At the LAK with a full core hole on r2SCAN geometries level, an O atom (neighbours Ga at 1.83 Å (which has 4 O), Ga at 1.89 Å (4 O), In at 2.16 Å (6 O)) in amorphous form of InGaZnO₄ (pristine, quenched model 5, 1 eV broadening, energies calibrated against the measured ZnO peak) (remark: such values missed their lab check; a learned potential made the glass) shows an O K-edge absorption onset at a cross section of 0.25 Mb of 532.28 eV, an absorption-weighted mean photon energy ⟨E⟩ at the O K edge from 528 to 548 eV of 538.55 eV, an energy of the 1st of 3 peaks in the oxygen K-edge X-ray absorption spectrum of 533.5 eV, a hν at the 2nd of 3 O K-edge absorption maxima of 535.6 eV and an energy of the 3rd of 3 absorption maxima at the oxygen K edge of 538.6 eV.